With r²SCAN, we obtain for an In atom (with a share of the trapped electrons; neighbours O at 2.10, 2.25, 2.26 and 2.30 Å; nearest metal In at 2.74 Å; 1.98 Å from the defect) at an O vacancy with one H 3.9 Å away (charge -1; as H on metal; the missing O was bonded to 2 In and 1 Ga; the metals nearest to the vacant site are In at 1.6 Å, In at 2.0 Å, In at 2.9 Å, In at 3.5 Å and Ga at 3.5 Å) in amorphous InGaZnO4 of low density (5.24 g/cm³) (remark: not checked against measurements; a learned potential made the glass; metals trap two of the electrons, and in HSE06 such forms are almost never as stable as charge +1; without the cell's charged background, about 0.2 eV higher per unit of positive charge; with the core hole its sign may differ) an initial-state In 1s core-level binding energy shift relative to the In average in the defect-free film of 0.43 eV and a ΔEB(In 1s, initial state) with respect to the same site in the defect-free cell of 0.06 eV.
With r²SCAN, we obtain for an In atom (bonded to 6 O; 3.42 Å from the defect) at an O vacancy holding two H (charge 0; as two H on metals; the missing O was bonded to 2 In and 2 Ga; nearest metals Ga at 1.6 Å, Ga at 1.9 Å, In at 2.9 Å, In at 3.4 Å and In at 3.5 Å) in amorphous indium gallium zinc oxide with an atomic ratio of In:Ga:Zn = 3:2:1 (remark: not checked against measurements; a learned potential made the glass; includes a lasting rearrangement of the glass; with the core hole its sign may differ) an initial-state In 1s core-level binding energy shift relative to the In average in the defect-free film of -0.37 eV and a ΔEB(In 1s, initial state) with respect to the same site in the defect-free cell of 0.45 eV.
With r²SCAN, we obtain for an In atom (bonded to 5 O; to 6 O without the defect; 2.08 Å from the defect) at an O vacancy with one H 2.7 Å away (charge -1; as H on metal; the missing O was bonded to 3 In and 1 Zn; the metals nearest to the vacant site are In at 1.5 Å, In at 2.1 Å, Zn at 2.2 Å, In at 2.4 Å and In at 3.7 Å) in amorphous In-Zn-O with In:Zn = 2:1 (remark: not checked against measurements; a learned potential made the glass; it may ionize in a larger cell; metals trap two of the electrons, and in HSE06 such forms are almost never as stable as charge +1; without the cell's charged background, about 0.2 eV higher per unit of positive charge; with the core hole its sign may differ) an initial-state In 1s core-level binding energy shift relative to the In average in the defect-free film of -0.06 eV and a ΔEB(In 1s, initial state) with respect to the same site in the defect-free cell of 0.35 eV.
With r²SCAN, we obtain for an In atom (bonded to 5 O; 3.77 Å from the defect) (the higher in shift of 2 such) at interstitial H (charge -1; as H on metal; nearest metals Ga at 1.6 Å, In at 2.0 Å, Zn at 3.0 Å, Ga at 3.1 Å and In at 3.5 Å) in amorphous In-Ga-Zn oxide (In:Ga:Zn = 2:3:1) (remark: not checked against measurements; a learned potential made the glass; usually not the lowest form at this charge; includes a lasting rearrangement of the glass; without the cell's charged background, about 0.2 eV higher per unit of positive charge; with the core hole its sign may differ) an initial-state In 1s core-level binding energy shift relative to the In average in the defect-free film of 0.04 eV and a ΔEB(In 1s, initial state) with respect to the same site in the defect-free cell of -0.20 eV.